DFT results

We ran DFT-PBEsol on tetragonal CuNi2Ru (P4/mmm) and found that its V/N is 11.4 Å3/atom.

We ran r2SCAN+rVV10 on the (10-10) facet of hexagonal Au5Ba (P6/mmm) (4.0 Å film) and found that its electron work function is 4.74 eV.

We ran DFT-HSE06 on geikielite (TiMgO3) (R-3) and found that its computed Eg^dir is 5.392 eV. In the lab, it shows a band gap of 3.7 eV (298 K).

When a Cd-for-Mo substitution in Chevrel-phase Mo3Te4 (1 in 12) is calculated with DFT-HSE06, the substitution energy is 1.46 eV.

We ran DFT-r2SCAN on a (10-10)-cut slab of Zn2Ni2Ge (about 14 Å thick (on the ordered crystal's own axes), with Pd for the outermost Ni) and found that its electronic DOS in a window of about ±0.2 eV centered on the Fermi energy is 0.416 states/eV per atom.

When the (100) surface of HfB (Cmcm) (10.5 Å film) is calculated with BEEF-vdW, the electronic DOS in a window of about ±0.2 eV centered on the Fermi energy is 0.447 states/eV per atom.

When a Ta-for-Y substitution in tetragonal AgRuY2C (P4/mmm) (1 in 12) is calculated with DFT-PBEsol, the substitution energy is 1.52 eV.

We ran DFT-PBEsol on a Ge-for-Ga substitution (4-fold site) in orthorhombic Ga3ZnAg4Ca2 (C222) (1 in 9) and found that its substitution energy is 0.15 eV.

When a neutral Pt-site vacancy (site 1 of 5) in tetragonal BiPt12Mg3 (P4/mmm) (32-atom cell) is calculated with DFT-r2SCAN, the electronic DOS in a window of about ±0.4 eV centered on the Fermi energy is 0.663 states/eV per atom.

When the (100) surface of Mg2Cd3STe4 (Imm2) (9.0 Å film) is calculated with DFT-PBEsol, the EA is 3.74 eV.

We ran TM on the (100) facet of orthorhombic HfSbTe (Immm) (5.8 Å film) (remark: doubtful: it includes the strain energy of another functional's geometry) and found that its surface formation energy is 1.18 J/m².

When the (11-20) facet of rhombohedral TiCrSiN (R3m) (7.2 Å film) is calculated with DFT-PBEsol (remark: doubtful), the net magnetization is 0.12 μB/atom.